First-principles data

[LAK on r2SCAN geometries] amorphous InGaZnO4 (cooled at 270 K/ps), Zn atom (bonded to 4 O; 3.90 Å from the defect) at an O vacancy (charge 0; the missing O was bonded to 1 In, 1 Ga and 2 Zn; nearest metals Ga at 1.5 Å, In at 1.9 Å, Zn at 2.2 Å, Zn at 2.5 Å and In at 3.5 Å) (remark: such values missed their lab check; a learned potential made the glass): C_Q (e²qQ/h) of ⁶⁷Zn = 22.9 MHz
[rev-vdW-DF2 on r2SCAN+rVV10 geometries] low-density amorphous form of SiO₂, one HF molecule, site of lowest insertion energy in one supercell, nearest atom of the unperturbed glass 2.65 Å from its center, tightest contact H–O 1.71 Å (remark: not checked against measurements; the glass is a bond-switching model): incorporation energy E_inc (free-gas reference, negative means bound) = -0.40 eV